crystal; symmetry; case; method; remark; ¹⁷⁷Hf isotropic hyperfine parameter a_iso [MHz]; dipolar ¹⁷⁷Hf hyperfine coupling constant T (A∥ = a_iso + 2T) [MHz]
monoclinic HfO2; P21/c; La on Hf's site next to interstitial H, charge -1, spin 1/2, about C1 symmetry, nucleus: Hf with 7 O at 2.03 to 2.26 Å and 1 H at 2.37 Å, with the most spin; r²SCAN on HSE06 geometries; "hardly checked against measurements for such a metal; this charge is never the stable one; the orbital term is left out, and may be large; the isotropic part lacks core polarization"; -20.2; 5.51
ordered Hf0.5Zr0.5O2; Pc; V_Zr center, polar orthorhombic phase, Hf and Zr in alternate (001) planes, charge -1, spin 1/2, about C1 symmetry, nucleus: Hf with 7 O at 2.02 to 2.39 Å, 2.39 Å from the atom with the most spin; DD-PBE0 on HSE06 geometries; "the state is in doubt; the isotropic part lacks core polarization"; -3.02; 1.19
hafnon (hafnium silicate); -; N_O center, charge +2, spin 1/2, about C1 symmetry, nucleus: Hf with 8 O at 2.03 to 2.49 Å, 3.4 Å from the atom with the most spin; PBEsol on HSE06 geometries; "a lower, rearranged state exists; the isotropic part lacks core polarization"; 5.45; 1.19